{"formula": "Ti3Ta3Mn6Ge5Si", "sg": "P-62m", "xc": "DFT-r2SCAN", "formation energy [eV per atom]": -0.49}
{"formula": "Pd5As3", "sg": "Imm2, No. 44", "xc": "r2SCAN+rVV10", "formation energy [eV per atom]": -0.35}
{"formula": "BaSrZrO4", "sg": "Cm, No. 8", "xc": "DFT-r2SCAN", "formation energy [eV per atom]": -3.39}
{"formula": "NbO2(CO2)", "sg": "R-3m, No. 166", "xc": "r2SCAN+rVV10", "formation energy [eV per atom]": -1.88}
{"formula": "Sc2B3N5", "sg": "C2, No. 5", "xc": "DFT-r2SCAN", "formation energy [eV per atom]": -1.46}
{"formula": "NiGeWO6", "sg": "P-42_1m, No. 113", "xc": "r2SCAN+U", "formation energy [eV per atom]": -1.88}
{"formula": "Al4Si3", "sg": "Pmma", "xc": "DFT-r2SCAN", "formation energy [eV per atom]": 0.13}
{"formula": "Cu2SnO4", "sg": "P-1, No. 2", "xc": "r2SCAN+U", "formation energy [eV per atom]": -1.13}